DFT results

Formula & Space group & System & Functional & Remark & Result \\
\hline
cubic Sc2O3 & Ia-3 & F on O's site next to a vacancy of Sc, charge -2, on the Sc site with 6 O at 2.12 Å, atom: O with 3 Sc at 1.97 to 2.08 Å, 2.4 Å from the defect & r²SCAN & - & QTAIM atomic charge of O in the ground state -1.31 e; defect-induced change in the Bader charge on oxygen 0.07 e \\
4H-SiC & #186 & As$_{\mathrm{i}}$ defect, polytype 4H, q = 0, 1 unpaired electron(s), defect density 1×10^20 cm^-3 & PBEsol (partly with r2SCAN force constants) + T-matrix and Boltzmann transport & the same calculation in r2SCAN missed its lab check; leaves out scattering by the defect's spin or reorientation; from a small supercell, whose images affect the defect strongly; rough, as a distortion around the defect is nearly unstable & phonon thermal conductivity normal to the c-axis at 300 K 131 W/mK; lattice contribution to the thermal conductivity in the c direction at 300 K 120 W/mK \\
the reaction Co(Me-amd)2(g) + 4 Zn(C2H5)2(g) → Co(s) + 4 Zn(g) + 10 C2H4(g) + 4 HCN(g) + 7 H2(g) & - & Me-amd: N,N'-dimethylacetamidinate & optB88-vdW//rev-vdW-DF2 & this method missed its lab check, putting depositions too far uphill & reaction energy without zero-point or thermal corrections 14.56 eV; ΔG at 200 °C with each gas at 1 bar -0.15 eV; ΔG at 300 °C with each gas at 1 bar -2.76 eV; ΔG at 400 °C with each gas at 1 bar -5.36 eV \\
silicon dangling bond back-bonded to three silicon atoms near the interface of Al$_2$O$_3$ with Si(001) & - & 0.9 Å into the Si from interface 1, the upper (001) face of Si against Al2O3, total charge 0, reaction: Si-H → bare Si + H on a nearby anion & HISS & one path at one site in one model; the same calculation in HSE06 missed its lab check & activation energy of the forward reaction 0.85 eV \\
non-crystalline In-Zn oxide of metal composition In:Zn = 1:2 & - & O atom (bonded to 2 In and 2 Zn; 3.59 Å from the defect) at interstitial H (charge -1; as H on metal; nearest metals Zn at 1.7 Å, Zn at 1.7 Å, Zn at 2.6 Å, Zn at 2.7 Å and Zn at 2.9 Å) & LAK on r2SCAN geometries & such values missed their lab check; a learned potential made the glass; usually not the lowest form at this charge; includes a lasting rearrangement of the glass; the sign means little, as η is near 1 & electric quadrupole coupling constant C_Q of the O-17 nucleus 1.74 MHz \\
monoclinic HfO$_2$(-111) with a hydroxylated surface: terminal OH 2.3 nm⁻², bridging OH 2.3 nm⁻², H$_2$O 2.3 nm⁻² & - & reaction O-H* + Sn(NMe2)4 → O-Sn(NMe2)3* + HNMe2 (first ligand exchange), 1.31 nm² surface cell & transition-state theory on ωB97M-V//r2SCAN+rVV10 & r2SCAN+rVV10 missed its lab check on barriers; a barrierless path may exist; the products lie above the transition state & common logarithm of the rate constant in s⁻¹ for the adsorbed reactant to cross the barrier at 100 °C 11.6; common logarithm of the rate constant in s⁻¹ for the adsorbed reactant to cross the barrier at 200 °C 11.8; common logarithm of the rate constant in s⁻¹ for the adsorbed reactant to cross the barrier at 300 °C 12.0; common logarithm of the rate constant in s⁻¹ for the adsorbed reactant to cross the barrier at 400 °C 12.1 \\
clean CoSi$_2$(111) with the surface stacking sequence Si/Co/Si & - & Cl atom (bonded to Si and Co of the surface) of reacted PCl3 (split into P (on Co and Si), 2 × Cl (on Si) and Cl (on Co and Si)), coverage = 0.91/nm2 & PBEsol ΔSCF on r2SCAN+rVV10 geometries & its lab check passed, but had no case like this; other products may be lower & E$_B$(Cl 2p3/2) (E$_F$ = 0, calibrated to one experimental line) 199.20 eV \\
the aqueous conversion of [Ba(C2H5O7P2)(H2O)6]⁻ (distorted dodecahedral, singlet, ligand bound by 2 phosphoryl O, protonated at alcohol O and phosphoryl O) to [Ba(C2H5O7P2)(H2O)5]⁻ (dodecahedral, singlet, ligand bound by 3 phosphoryl O, protonated at alcohol O and phosphoryl O) & - & balanced by liquid water; ligand, in any protonation state: 1-hydroxyethane-1,1-diphosphonate & ωB97M-V/SMD//B3LYP-D4 with no outer waters & not checked against measurements & change in standard Gibbs free energy at 25 °C -7.7 kJ mol⁻¹ \\
ordered Ga$_{0.25}$Al$_{0.75}$P & #215 & Zn$_{\mathrm{Ga}}$ defect, alloy with ordered site occupancies & r²SCAN & this charge state isn't settled & nearest-neighbour Zn–P distance, charge state 0 2.33 Å; off-center displacement of Zn (charge state 0) 0.15 Å \\
(V_O + 2H) defect near the interface of orthorhombic HfO$_2$(100) on an amorphous SiO$_2$ layer & - & located 0.3 Å inside the orthorhombic HfO$_2$ layer from interface 1 & HSE06 & one site in one model; the passivant doesn't stay bonded at the defect; includes a wider rearrangement of the stack; its depth differs with its charge; this method missed its lab check & Fermi energy, from the orthorhombic HfO$_2$ VBM, at which charge states +4 and +2 are equally stable 2.98 eV \\
the reaction CH2CCH(CH2)O* → CH2CH(O)CCH* + H* on Rh(100) & - & - & rev-vdW-DF2 & - & C-H bond length in the transition state (breaking bond) 1.54 Å; imaginary frequency of the transition state (magnitude, rigid slab) 780 cm⁻¹; Bader charge on the adsorbate in the transition state (net) -0.82 e; change in forward activation energy on including zero-point energy -0.13 eV \\
decomposition of adsorbed Hf(HCl)(NH$_2$)Cl$_2$ to adsorbed Hf(NH$_2$)Cl$_2$ and adsorbed HCl on Hf/N-terminated HfN(100) & - & - & RPBE//rev-vdW-DF2 & freeing the products takes more than this barrier; a reactant or product has no intact minimum; further bonds break past the saddle & E$_a$ from the adsorbed reactant 0.22 eV \\